First-principles data

PET-OMat-S (machine-learned potential) predicts that ordered LaTa0.5Nb1.5Ru3 (I4mm) (remark: doubtful: the cell and its end members may not have kept one structure) has an energy of mixing from LaNb2Ru3 and LaTa2Ru3 in the P4/mmm structure of 0.765 meV/atom.

DFT-r2SCAN predicts that HfMo2PtS8 (C2/m) has a density of states within about 0.4 eV of the Fermi level of 0.495 states/eV per atom, a shear modulus (Hill average) of 29.44 GPa, a Young's modulus (Hill average) of 73.98 GPa, a Poisson's ratio (Hill average) of 0.257, a longitudinal speed of sound in a polycrystal of 4.002 km/s and a transverse speed of sound in a polycrystal of 2.290 km/s.

PET-MAD-S 1.6 (machine-learned potential) predicts that NbMo2RuN4 (P3m1) has a lowest optical phonon at the zone centre (negative if imaginary) of 114.7 cm⁻¹.

DFT-HSE06 gives Sn2Se3S (Fmm2) a volume of 24.9 Å³ per atom.

DFT-PBEsol predicts that ordered Sn0.25Si0.125Ge0.625 (Cm) has a formation energy of 0.04 eV per atom.

DFT-r2SCAN gives Be2Ru (P63/mmc) a resistivity at 300 K of 41.8 μΩ cm.

r2SCAN+SOC gives LaRu2Si2N (I4/mmm) (+1.5% uniaxial strain along [110]) a density of states within about 0.2 eV of the Fermi level of 0.220 states/eV per atom, an energy relative to the unstrained cell of 2.052 meV/atom and a uniaxial stress, positive in tension of 2.809 GPa.

PBE0 predicts that ScZn3GaSe6 (R3m) has a calculated band gap of 0.89 eV.